First-principles data

Cu1 O1 Tl1 (space group I4/mmm) / r²SCAN+U / mass density 8.34 g/cc